Relaxed structures from a DFT study of WOCl4 adsorbed on Si-terminated tetragonal WSi2(112) precovered with 6.4 Cl per nm²

They can include metastable forms and reference structures, such as a clean host or a free molecule. Learned potentials proposed many of the starting structures, and made any amorphous part.

A slab (Cl12OSi60W25, net moment 0.5 μB), relaxed in rev-vdW-DF2 with the first 48 atoms held:
98
Lattice="12.8777 0 0 -3.2607 9.6582 0 0 0 27.5" pbc="T T F"
Si 3.079 3.092 6
Si 9.518 3.092 6
Si -0.154 6.311 6
Si 6.285 6.311 6
Si 3.051 9.531 6
Si 9.49 9.531 6
Si 5.51 2.3 6.67
Si 11.949 2.3 6.67
Si 2.276 5.519 6.67
Si 8.715 5.519 6.67
Si -0.957 8.739 6.67
Si 5.482 8.739 6.67
W 1.479 1.485 7.322
W 7.918 1.485 7.322
W 4.685 4.705 7.322
W 11.124 4.705 7.322
W 1.451 7.924 7.322
W 7.89 7.924 7.322
Si 3.887 0.671 7.973
Si 10.326 0.671 7.973
Si 0.654 3.89 7.973
Si 7.093 3.89 7.973
Si 3.86 7.109 7.973
Si 10.299 7.109 7.973
Si 3.085 3.098 8.643
Si 9.524 3.098 8.643
Si -0.148 6.317 8.643
Si 6.29 6.317 8.643
Si 3.057 9.537 8.643
Si 9.496 9.537 8.643
W 5.493 2.283 9.294
W 11.932 2.283 9.294
W 2.26 5.503 9.294
W 8.699 5.503 9.294
W -0.973 8.722 9.294
W 5.465 8.722 9.294
Si 1.462 1.468 9.946
Si 7.901 1.468 9.946
Si 4.668 4.688 9.946
Si 11.107 4.688 9.946
Si 1.435 7.907 9.946
Si 7.874 7.907 9.946
Si 3.893 0.676 10.616
Si 10.332 0.676 10.616
Si 0.66 3.896 10.616
Si 7.099 3.896 10.616
Si 3.866 7.115 10.616
Si 10.304 7.115 10.616
W 3.066 3.088 11.24
W 3.043 9.524 11.239
W 9.508 3.09 11.253
W -0.142 6.308 11.254
W 6.289 6.31 11.259
W 9.488 9.535 11.274
Si 2.276 5.515 11.87
Si 8.706 5.514 11.881
Si 5.483 8.743 11.86
Si -0.948 8.75 11.882
Si 5.501 2.28 12.01
Si 11.945 2.285 12.016
Si 1.479 1.511 12.726
Si 7.872 1.482 12.787
Si 4.676 4.68 12.755
Si 11.109 4.66 12.762
Si 1.454 7.889 12.778
Si 7.886 7.899 12.797
W 3.882 7.132 13.13
W 10.326 7.11 13.122
W 3.904 0.675 13.207
W 10.316 0.681 13.183
W 7.124 3.944 13.189
W 0.706 3.955 13.182
Si 3.089 3.083 13.817
Si 9.504 3.058 13.844
Si -0.179 6.264 13.826
Si 6.25 6.29 13.842
Si 9.648 9.428 13.824
Si 3.06 9.507 13.839
Si 5.496 8.779 14.422
Si 2.478 5.486 14.475
Si 8.909 5.465 14.485
Si -0.726 8.586 14.522
Si 11.662 1.284 15.124
Cl 6.171 3.131 15.448
Si 4.626 1.422 15.468
Cl -0.113 3.134 15.492
Cl 2.337 5.637 16.549
Cl 8.831 5.534 16.569
Cl 5.553 8.24 16.647
Cl -0.961 8.413 16.59
Cl 5.619 0.133 16.808
Cl 3.284 2.312 16.823
Cl 11.871 0.456 17.047
Cl 8.811 1.856 17.04
W 9.236 0.183 18.577
Cl 7.255 8.08 19.315
O 4.477 9.591 19.305
Cl 10.232 1.633 20.011

A slab (Cl12OSi60W25), relaxed in rev-vdW-DF2 with the first 48 atoms held:
98
Lattice="12.8777 0 0 -3.2607 9.6582 0 0 0 27.5" pbc="T T F"
Si 3.079 3.092 6
Si 9.518 3.092 6
Si -0.154 6.311 6
Si 6.285 6.311 6
Si 3.051 9.531 6
Si 9.49 9.531 6
Si 5.51 2.3 6.67
Si 11.949 2.3 6.67
Si 2.276 5.519 6.67
Si 8.715 5.519 6.67
Si -0.957 8.739 6.67
Si 5.482 8.739 6.67
W 1.479 1.485 7.322
W 7.918 1.485 7.322
W 4.685 4.705 7.322
W 11.124 4.705 7.322
W 1.451 7.924 7.322
W 7.89 7.924 7.322
Si 3.887 0.671 7.973
Si 10.326 0.671 7.973
Si 0.654 3.89 7.973
Si 7.093 3.89 7.973
Si 3.86 7.109 7.973
Si 10.299 7.109 7.973
Si 3.085 3.098 8.643
Si 9.524 3.098 8.643
Si -0.148 6.317 8.643
Si 6.29 6.317 8.643
Si 3.057 9.537 8.643
Si 9.496 9.537 8.643
W 5.493 2.283 9.294
W 11.932 2.283 9.294
W 2.26 5.503 9.294
W 8.699 5.503 9.294
W -0.973 8.722 9.294
W 5.465 8.722 9.294
Si 1.462 1.468 9.946
Si 7.901 1.468 9.946
Si 4.668 4.688 9.946
Si 11.107 4.688 9.946
Si 1.435 7.907 9.946
Si 7.874 7.907 9.946
Si 3.893 0.676 10.616
Si 10.332 0.676 10.616
Si 0.66 3.896 10.616
Si 7.099 3.896 10.616
Si 3.866 7.115 10.616
Si 10.304 7.115 10.616
W 3.074 3.089 11.249
W 6.27 6.307 11.244
W 9.509 3.096 11.264
W -0.152 6.307 11.277
W 3.052 9.53 11.254
W 9.496 9.529 11.253
Si 5.507 2.306 11.881
Si 11.935 2.308 11.87
Si -0.954 8.729 11.876
Si 5.494 8.727 11.87
Si 2.272 5.506 12.018
Si 8.699 5.514 12.019
Si 1.458 1.458 12.736
Si 11.119 4.729 12.727
Si 1.47 7.921 12.717
Si 7.893 1.471 12.779
Si 4.651 4.707 12.797
Si 7.858 7.873 12.818
W 3.892 0.7 13.138
W 10.343 0.688 13.125
W 0.667 3.861 13.174
W 7.086 3.896 13.184
W 3.92 7.181 13.183
W 10.348 7.174 13.182
Si 9.647 3.025 13.816
Si 3.055 3.076 13.844
Si -0.191 6.424 13.842
Si 2.967 9.546 13.836
Si 9.431 9.509 13.822
Si 6.285 6.318 13.866
Si 12.109 2.217 14.518
Si 5.431 2.459 14.514
Si -1.006 8.947 14.493
Si 5.404 8.985 14.457
Si 8.34 4.487 15.196
Si 1.305 5.125 15.157
Cl 3.086 6.377 15.446
Cl 9.579 6.286 15.465
Cl 5.087 9.306 16.538
Cl 11.942 2.046 16.586
Cl 5.268 2.307 16.589
Cl -1.031 8.878 16.578
Cl 6.082 5.986 16.991
Cl 8.57 3.672 17.071
Cl 0.792 5.01 17.14
Cl 8.171 8.275 17.811
W 6.25 7.481 18.809
Cl 3.982 7.14 19.048
Cl 6.015 9.493 19.876
O 6.885 6.482 20.01

A slab (Cl12OSi60W25), relaxed in rev-vdW-DF2 with the first 48 atoms held:
98
Lattice="12.8777 0 0 -3.2607 9.6582 0 0 0 27.5" pbc="T T F"
Si 3.079 3.092 6
Si 9.518 3.092 6
Si -0.154 6.311 6
Si 6.285 6.311 6
Si 3.051 9.531 6
Si 9.49 9.531 6
Si 5.51 2.3 6.67
Si 11.949 2.3 6.67
Si 2.276 5.519 6.67
Si 8.715 5.519 6.67
Si -0.957 8.739 6.67
Si 5.482 8.739 6.67
W 1.479 1.485 7.322
W 7.918 1.485 7.322
W 4.685 4.705 7.322
W 11.124 4.705 7.322
W 1.451 7.924 7.322
W 7.89 7.924 7.322
Si 3.887 0.671 7.973
Si 10.326 0.671 7.973
Si 0.654 3.89 7.973
Si 7.093 3.89 7.973
Si 3.86 7.109 7.973
Si 10.299 7.109 7.973
Si 3.085 3.098 8.643
Si 9.524 3.098 8.643
Si -0.148 6.317 8.643
Si 6.29 6.317 8.643
Si 3.057 9.537 8.643
Si 9.496 9.537 8.643
W 5.493 2.283 9.294
W 11.932 2.283 9.294
W 2.26 5.503 9.294
W 8.699 5.503 9.294
W -0.973 8.722 9.294
W 5.465 8.722 9.294
Si 1.462 1.468 9.946
Si 7.901 1.468 9.946
Si 4.668 4.688 9.946
Si 11.107 4.688 9.946
Si 1.435 7.907 9.946
Si 7.874 7.907 9.946
Si 3.893 0.676 10.616
Si 10.332 0.676 10.616
Si 0.66 3.896 10.616
Si 7.099 3.896 10.616
Si 3.866 7.115 10.616
Si 10.304 7.115 10.616
W 3.074 3.089 11.249
W 6.27 6.307 11.244
W 9.509 3.096 11.265
W -0.153 6.307 11.277
W 3.051 9.53 11.254
W 9.496 9.529 11.253
Si 5.507 2.306 11.881
Si 11.935 2.308 11.87
Si -0.954 8.729 11.875
Si 5.494 8.727 11.87
Si 2.272 5.505 12.018
Si 8.699 5.515 12.019
Si 1.458 1.458 12.737
Si 11.119 4.729 12.726
Si 1.469 7.921 12.718
Si 7.892 1.471 12.778
Si 4.651 4.707 12.798
Si 7.858 7.873 12.819
W 3.892 0.7 13.137
W 10.343 0.688 13.125
W 0.667 3.86 13.174
W 7.086 3.896 13.184
W 3.919 7.181 13.183
W 10.348 7.174 13.181
Si 9.645 3.026 13.816
Si 3.056 3.076 13.844
Si -0.191 6.424 13.842
Si 2.967 9.546 13.836
Si 9.431 9.509 13.822
Si 6.284 6.318 13.867
Si 12.107 2.218 14.518
Si 5.433 2.457 14.515
Si -1.007 8.948 14.492
Si 5.402 8.986 14.456
Si 8.339 4.489 15.196
Si 1.304 5.124 15.157
Cl 3.084 6.378 15.445
Cl 9.579 6.287 15.464
Cl 5.082 9.305 16.539
Cl 11.94 2.05 16.586
Cl 5.271 2.3 16.59
Cl -1.028 8.879 16.577
Cl 6.07 5.985 16.992
Cl 8.568 3.679 17.073
Cl 0.791 5.01 17.14
Cl 8.164 8.274 17.796
W 6.244 7.485 18.803
Cl 3.977 7.152 19.05
Cl 6.018 9.501 19.867
O 6.882 6.49 20.006

A slab (Cl12OSi60W25, net moment 0.7 μB), relaxed in rev-vdW-DF2 with the first 48 atoms held:
98
Lattice="12.8777 0 0 -3.2607 9.6582 0 0 0 27.5" pbc="T T F"
Si 3.079 3.092 6
Si 9.518 3.092 6
Si -0.154 6.311 6
Si 6.285 6.311 6
Si 3.051 9.531 6
Si 9.49 9.531 6
Si 5.51 2.3 6.67
Si 11.949 2.3 6.67
Si 2.276 5.519 6.67
Si 8.715 5.519 6.67
Si -0.957 8.739 6.67
Si 5.482 8.739 6.67
W 1.479 1.485 7.322
W 7.918 1.485 7.322
W 4.685 4.705 7.322
W 11.124 4.705 7.322
W 1.451 7.924 7.322
W 7.89 7.924 7.322
Si 3.887 0.671 7.973
Si 10.326 0.671 7.973
Si 0.654 3.89 7.973
Si 7.093 3.89 7.973
Si 3.86 7.109 7.973
Si 10.299 7.109 7.973
Si 3.085 3.098 8.643
Si 9.524 3.098 8.643
Si -0.148 6.317 8.643
Si 6.29 6.317 8.643
Si 3.057 9.537 8.643
Si 9.496 9.537 8.643
W 5.493 2.283 9.294
W 11.932 2.283 9.294
W 2.26 5.503 9.294
W 8.699 5.503 9.294
W -0.973 8.722 9.294
W 5.465 8.722 9.294
Si 1.462 1.468 9.946
Si 7.901 1.468 9.946
Si 4.668 4.688 9.946
Si 11.107 4.688 9.946
Si 1.435 7.907 9.946
Si 7.874 7.907 9.946
Si 3.893 0.676 10.616
Si 10.332 0.676 10.616
Si 0.66 3.896 10.616
Si 7.099 3.896 10.616
Si 3.866 7.115 10.616
Si 10.304 7.115 10.616
W 9.502 3.098 11.25
W 3.083 3.09 11.258
W -0.157 6.302 11.279
W 6.289 6.296 11.292
W 3.054 9.535 11.263
W 9.487 9.527 11.293
Si 5.505 2.293 11.87
Si 2.287 5.501 11.877
Si 8.641 5.569 11.904
Si -0.965 8.731 11.868
Si 5.493 8.727 11.893
Si 11.91 2.27 12.069
Si 7.909 1.497 12.601
Si 11.276 4.625 12.583
Si 1.486 1.505 12.698
Si 4.67 4.663 12.736
Si 1.45 7.896 12.737
Si 7.907 7.919 12.84
W 3.91 0.668 13.133
W 3.852 7.122 13.117
W 10.266 0.702 13.219
W 7.108 3.825 13.237
W 0.764 3.937 13.201
W 10.36 7.143 13.2
Si 3.117 3.014 13.844
Si 9.662 9.464 13.837
Si -0.096 6.264 13.869
Si 6.16 6.561 13.871
Si 3.031 9.472 13.851
Si 9.453 4.777 14
Si -0.614 8.585 14.441
Si 5.569 2.162 14.485
Si 9.084 2.545 14.539
Si 2.537 5.462 14.495
Si 5.377 8.879 14.567
Si 11.671 1.235 15.165
Cl 6.607 5.126 15.444
Cl -0.112 3.123 15.477
Cl 9.734 6.322 15.602
O -0.772 8.558 16.145
Cl 5.407 2.154 16.562
Cl 8.849 2.555 16.627
Cl 2.648 5.331 16.572
Cl 5.243 8.591 16.635
Cl 11.668 0.559 17.106
W -0.639 8.539 17.946
Cl -0.41 6.224 17.966
Cl 2.336 1.179 18.08
Cl 1.449 8.743 18.766
Cl -2.427 8.292 19.317

A slab (Cl12OSi60W25), relaxed in rev-vdW-DF2 with the first 48 atoms held:
98
Lattice="12.8777 0 0 -3.2607 9.6582 0 0 0 27.5" pbc="T T F"
Si 3.079 3.092 6
Si 9.518 3.092 6
Si -0.154 6.311 6
Si 6.285 6.311 6
Si 3.051 9.531 6
Si 9.49 9.531 6
Si 5.51 2.3 6.67
Si 11.949 2.3 6.67
Si 2.276 5.519 6.67
Si 8.715 5.519 6.67
Si -0.957 8.739 6.67
Si 5.482 8.739 6.67
W 1.479 1.485 7.322
W 7.918 1.485 7.322
W 4.685 4.705 7.322
W 11.124 4.705 7.322
W 1.451 7.924 7.322
W 7.89 7.924 7.322
Si 3.887 0.671 7.973
Si 10.326 0.671 7.973
Si 0.654 3.89 7.973
Si 7.093 3.89 7.973
Si 3.86 7.109 7.973
Si 10.299 7.109 7.973
Si 3.085 3.098 8.643
Si 9.524 3.098 8.643
Si -0.148 6.317 8.643
Si 6.29 6.317 8.643
Si 3.057 9.537 8.643
Si 9.496 9.537 8.643
W 5.493 2.283 9.294
W 11.932 2.283 9.294
W 2.26 5.503 9.294
W 8.699 5.503 9.294
W -0.973 8.722 9.294
W 5.465 8.722 9.294
Si 1.462 1.468 9.946
Si 7.901 1.468 9.946
Si 4.668 4.688 9.946
Si 11.107 4.688 9.946
Si 1.435 7.907 9.946
Si 7.874 7.907 9.946
Si 3.893 0.676 10.616
Si 10.332 0.676 10.616
Si 0.66 3.896 10.616
Si 7.099 3.896 10.616
Si 3.866 7.115 10.616
Si 10.304 7.115 10.616
W 9.509 3.089 11.248
W 3.071 3.09 11.257
W -0.142 6.306 11.252
W 6.296 6.306 11.264
W 3.042 9.532 11.272
W 9.482 9.534 11.277
Si 2.278 5.514 11.874
Si 8.71 5.519 11.877
Si -0.959 8.739 11.875
Si 5.481 8.735 11.877
Si 5.503 2.285 12.019
Si 11.944 2.281 12.017
Si 1.466 1.5 12.73
Si 7.9 1.494 12.721
Si 4.684 4.666 12.781
Si 11.119 4.663 12.755
Si 1.451 7.893 12.767
Si 7.894 7.892 12.777
W 3.882 7.115 13.129
W 10.327 7.114 13.122
W 3.869 0.671 13.176
W 10.307 0.673 13.172
W 0.707 3.956 13.172
W 7.153 3.952 13.178
Si 9.531 3.045 13.825
Si 3.089 3.068 13.848
Si -0.175 6.277 13.826
Si 3.167 9.437 13.84
Si 9.618 9.437 13.848
Si 6.263 6.273 13.86
Si 9.001 5.405 14.477
Si 2.458 5.481 14.48
Si -0.763 8.619 14.514
Si 5.647 8.645 14.512
Si 11.579 1.308 15.149
Si 5.137 1.305 15.155
Cl 6.394 3.078 15.442
Cl -0.099 3.128 15.451
Cl 9.024 5.397 16.561
Cl 2.247 5.551 16.553
Cl -1.023 8.486 16.581
Cl 5.33 8.67 16.572
Cl 5.058 0.761 17.13
Cl 11.495 0.769 17.128
O 5.572 5.508 17.14
W 5.593 5.3 18.819
Cl 7.091 3.578 19.137
Cl 3.942 3.738 19.206
Cl 7.262 6.717 19.527
Cl 4.103 6.873 19.593

A slab (Cl12OSi60W25), relaxed in rev-vdW-DF2 with the first 48 atoms held:
98
Lattice="12.8777 0 0 -3.2607 9.6582 0 0 0 27.5" pbc="T T F"
Si 3.079 3.092 6
Si 9.518 3.092 6
Si -0.154 6.311 6
Si 6.285 6.311 6
Si 3.051 9.531 6
Si 9.49 9.531 6
Si 5.51 2.3 6.67
Si 11.949 2.3 6.67
Si 2.276 5.519 6.67
Si 8.715 5.519 6.67
Si -0.957 8.739 6.67
Si 5.482 8.739 6.67
W 1.479 1.485 7.322
W 7.918 1.485 7.322
W 4.685 4.705 7.322
W 11.124 4.705 7.322
W 1.451 7.924 7.322
W 7.89 7.924 7.322
Si 3.887 0.671 7.973
Si 10.326 0.671 7.973
Si 0.654 3.89 7.973
Si 7.093 3.89 7.973
Si 3.86 7.109 7.973
Si 10.299 7.109 7.973
Si 3.085 3.098 8.643
Si 9.524 3.098 8.643
Si -0.148 6.317 8.643
Si 6.29 6.317 8.643
Si 3.057 9.537 8.643
Si 9.496 9.537 8.643
W 5.493 2.283 9.294
W 11.932 2.283 9.294
W 2.26 5.503 9.294
W 8.699 5.503 9.294
W -0.973 8.722 9.294
W 5.465 8.722 9.294
Si 1.462 1.468 9.946
Si 7.901 1.468 9.946
Si 4.668 4.688 9.946
Si 11.107 4.688 9.946
Si 1.435 7.907 9.946
Si 7.874 7.907 9.946
Si 3.893 0.676 10.616
Si 10.332 0.676 10.616
Si 0.66 3.896 10.616
Si 7.099 3.896 10.616
Si 3.866 7.115 10.616
Si 10.304 7.115 10.616
W 3.065 3.088 11.23
W 6.276 6.305 11.241
W 9.484 9.521 11.242
W 9.49 3.1 11.313
W -0.141 6.297 11.287
W 3.05 9.521 11.251
Si 5.392 2.344 11.902
Si 11.926 2.282 11.884
Si -0.982 8.706 11.895
Si 5.446 8.743 11.925
Si 8.713 5.504 12.034
Si 2.285 5.455 12.075
Si 1.461 1.447 12.488
Si 4.698 4.765 12.565
Si 1.498 7.93 12.63
Si 7.997 1.423 12.686
Si 11.145 4.716 12.724
Si 7.897 7.897 12.723
W 3.845 0.668 13.158
W 10.375 0.698 13.162
W 0.691 3.802 13.204
W 3.922 7.175 13.222
W 10.364 7.156 13.173
W 7.055 3.974 13.268
Si 6.32 6.291 13.818
Si -0.166 6.45 13.826
Si 9.673 2.978 13.88
Si 6.045 1.617 14.051
Si 9.359 9.398 14.156
Si 2.586 2.478 14.395
Si 5.824 8.554 14.441
Si -0.716 2.132 14.471
Si -1.083 8.959 14.525
Si 2.611 9.001 14.529
Si 8.597 4.591 15.165
Si 1.256 5.148 15.155
Cl 3.285 5.952 15.428
Cl 5.845 3.225 15.507
Cl 9.784 6.333 15.471
O 8.694 8.931 15.724
W 7.087 9.386 16.447
Cl 2.649 2.508 16.509
Cl 11.662 2.081 16.589
Cl -1.108 8.703 16.596
Cl 2.279 8.864 16.581
Cl 8.422 1.007 16.657
Cl 6.378 7.185 17.003
Cl 0.557 5.223 17.088
Cl 8.399 4.212 17.183
Cl 7.49 9.508 18.725

A slab (Cl8Si60W24), relaxed in rev-vdW-DF2 with the first 48 atoms held:
92
Lattice="12.8777 0 0 -3.2607 9.6582 0 0 0 27.5" pbc="T T F"
Si 3.079 3.092 6
Si 9.518 3.092 6
Si -0.154 6.311 6
Si 6.285 6.311 6
Si 3.051 9.531 6
Si 9.49 9.531 6
Si 5.51 2.3 6.67
Si 11.949 2.3 6.67
Si 2.276 5.519 6.67
Si 8.715 5.519 6.67
Si -0.957 8.739 6.67
Si 5.482 8.739 6.67
W 1.479 1.485 7.322
W 7.918 1.485 7.322
W 4.685 4.705 7.322
W 11.124 4.705 7.322
W 1.451 7.924 7.322
W 7.89 7.924 7.322
Si 3.887 0.671 7.973
Si 10.326 0.671 7.973
Si 0.654 3.89 7.973
Si 7.093 3.89 7.973
Si 3.86 7.109 7.973
Si 10.299 7.109 7.973
Si 3.085 3.098 8.643
Si 9.524 3.098 8.643
Si -0.148 6.317 8.643
Si 6.29 6.317 8.643
Si 3.057 9.537 8.643
Si 9.496 9.537 8.643
W 5.493 2.283 9.294
W 11.932 2.283 9.294
W 2.26 5.503 9.294
W 8.699 5.503 9.294
W -0.973 8.722 9.294
W 5.465 8.722 9.294
Si 1.462 1.468 9.946
Si 7.901 1.468 9.946
Si 4.668 4.688 9.946
Si 11.107 4.688 9.946
Si 1.435 7.907 9.946
Si 7.874 7.907 9.946
Si 3.893 0.676 10.616
Si 10.332 0.676 10.616
Si 0.66 3.896 10.616
Si 7.099 3.896 10.616
Si 3.866 7.115 10.616
Si 10.304 7.115 10.616
W 3.071 3.085 11.246
W 6.274 6.309 11.248
W 9.508 3.099 11.281
W -0.152 6.308 11.28
W 3.053 9.528 11.263
W 9.495 9.53 11.251
Si 5.507 2.297 11.878
Si 11.933 2.311 11.872
Si -0.953 8.729 11.873
Si 5.475 8.744 11.878
Si 2.272 5.504 12.016
Si 8.709 5.506 12.018
Si 1.461 1.458 12.737
Si 11.117 4.726 12.737
Si 1.473 7.922 12.73
Si 7.904 1.462 12.8
Si 4.638 4.694 12.786
Si 7.875 7.884 12.754
W 3.892 0.697 13.135
W 10.348 0.684 13.13
W 0.668 3.86 13.174
W 7.075 3.895 13.171
W 3.921 7.173 13.176
W 10.346 7.181 13.18
Si 3.063 3.068 13.845
Si 6.296 6.289 13.828
Si -0.19 6.423 13.845
Si 9.442 9.515 13.817
Si 9.636 3.018 13.853
Si 2.997 9.521 13.857
Si 12.13 2.203 14.517
Si 5.459 2.405 14.502
Si 5.697 8.682 14.481
Si -1.007 8.95 14.486
Si 1.318 5.121 15.15
Si 8.317 4.556 15.151
Cl 3.126 6.341 15.457
Cl 9.535 6.362 15.46
Cl 11.957 2.013 16.59
Cl 5.249 2.268 16.58
Cl 5.641 8.66 16.574
Cl -1.041 8.886 16.574
Cl 8.209 4.024 17.133
Cl 0.794 5.001 17.134
